DFT results

Cu2ZnSiSe2Te2 (C2), B substituting for Si, 1 in 4
functional: MS-B86bl
remark: doubtful: it includes the strain energy of another functional's geometry
ΔE_sub: 0.97 eV

Sc4GeAsTe2 (P2/m), Sn substituting for As, 1 in 4
functional: DFT (LDA)
remark: doubtful: it includes the strain energy of another functional's geometry
ΔE_sub: 2.07 eV

ordered Rb0.5K0.5AgTe (P-3m1), lead replacing silver (PbAg), 1/8 substitution
functional: DFT-r2SCAN
ΔE_sub: 1.18 eV

Ag4Zn (C2/m), copper replacing silver (CuAg), 1/24 substitution
functional: DFT-PBEsol
ΔE_sub: 0.24 eV

YIrZn (P31m), Cu substituting for Zn, 1 in 9
functional: DFT-PBEsol
ΔE_sub: 0.61 eV

Ti6Ir7Al16 (Fm-3m), vanadium replacing titanium, 1/6 substitution
functional: DFT-HSE06
ΔE_sub: 0.44 eV

Nb3Se4 (P63/m), Co substituting for Nb, 1 in 12
functional: DFT-HSE06
ΔE_sub: 1.24 eV

In2AlNP2 (P1), C substituting for N (next to 4 In), 1 in 4
functional: PET-OMAD-S (machine-learned potential)
ΔE_sub: 2.17 eV

Ag2HgGeTe4 (I-4), platinum replacing silver (PtAg) (site 1 of 2), 1/8 substitution
functional: DFT-PBEsol
ΔE_sub: 0.31 eV

SrAgO2 (C2/m), mercury replacing silver (HgAg) (10-fold site), 1/6 substitution
functional: SCAN
remark: doubtful: it includes the strain energy of another functional's geometry
ΔE_sub: 0.27 eV

LaPdBi2 (C2/m), magnesium replacing bismuth (MgBi) (4-fold site), 1/16 substitution
functional: DFT-HSE06
remark: doubtful: it includes the strain energy of another functional's geometry
ΔE_sub: 0.33 eV

MoP2 (Cmc2_1), gadolinium replacing molybdenum (GdMo), 1/12 substitution
functional: DFT-HSE06
remark: doubtful: it includes the strain energy of another functional's geometry
ΔE_sub: 1.88 eV

FeSi (Pm-3m), antimony replacing silicon (SbSi), 1/16 substitution
functional: DFT-r2SCAN
ΔE_sub: 4.17 eV

ThSi2-type YSi2 (I4_1/amd), cadmium replacing silicon (CdSi), 1/20 substitution
functional: DFT-PBEsol
ΔE_sub: 0.24 eV

Mn2Zn5Ga (Pbam), indium replacing gallium (InGa), 1/4 substitution
functional: DFT-PBEsol
ΔE_sub: 0.83 eV

Heusler TaCo2Al, palladium replacing aluminum (PdAl), 1/8 substitution
functional: MACE-MPA-0 (machine-learned potential)
ΔE_sub: 0.80 eV

Li4Ca3Si2N6 (C2/m), carbon replacing nitrogen (CN) (4-fold site), 1/12 substitution
functional: DFT-PBEsol
ΔE_sub: 3.59 eV

V6IrNi (Pm-3), copper replacing iridium (Cu_Ir), 1/4 substitution
functional: MACE-MPA-0 (machine-learned potential)
ΔE_sub: 2.39 eV

CoNi3Si8 (Fmmm), Sb substituting for Si, 1 in 16
functional: DFT-PBEsol
ΔE_sub: 2.06 eV

EuFe4P12 (Im-3), manganese replacing iron (MnFe), 1/8 substitution
functional: DFT-PBEsol
ΔE_sub: 0.82 eV

wolframite-type ScTaO4 (P2/c), lutetium replacing scandium (LuSc), 1/4 substitution
functional: AM05
remark: doubtful: it includes the strain energy of another functional's geometry
ΔE_sub: -0.05 eV

GeS2 (P42/nmc), Sn substituting for S, 1 in 16
functional: rev-vdW-DF2
ΔE_sub: 1.05 eV

Li2PbGeCl6 (R3), gallium replacing germanium (GaGe), 1/4 substitution
functional: DFT-r2SCAN
ΔE_sub: 0.13 eV

Zr5InPb3 (P6_3/mcm), tin replacing indium (SnIn), 1/4 substitution
functional: SOGGA
ΔE_sub: -0.70 eV

Ti2Ni-type Hf2Pt, scandium replacing hafnium (ScHf) (14-fold site), 1/16 substitution
functional: SCAN+rVV10
remark: doubtful: it includes the strain energy of another functional's geometry
ΔE_sub: -0.40 eV

MgSc2CSn (P2/m), calcium replacing magnesium (CaMg), 1/6 substitution
functional: DFT-HSE06
ΔE_sub: 0.23 eV

In3BN4 (P-43m), Be substituting for B, 1 in 8
functional: PET-OMat-S+D3(BJ) (machine-learned potential)
ΔE_sub: 0.25 eV

MgAu4Zn2Al (R-3m), silicon replacing aluminum (SiAl), 1/4 substitution
functional: r2SCAN+rVV10
ΔE_sub: 1.67 eV

SrTiSi2O7 (Cmcm), tin replacing silicon (SnSi), 1/8 substitution
functional: DFT-PBEsol
remark: doubtful: the cell isn't fully relaxed
ΔE_sub: 5.25 eV

Ti2VCN2 (I4mm), boron replacing carbon (B_C), 1/5 substitution
functional: DFT-PBEsol
ΔE_sub: 0.89 eV

MnCo5Ge3 (P63/mcm), Ni substituting for Co (11-fold site), 1 in 20
functional: DFT-PBEsol
remark: not the ground state
ΔE_sub: -0.23 eV

ordered KTe0.5S1.5 (P2_1/c), antimony replacing tellurium (SbTe), 1/4 substitution
functional: DFT-HSE06
remark: doubtful: it includes the strain energy of another functional's geometry
ΔE_sub: 0.20 eV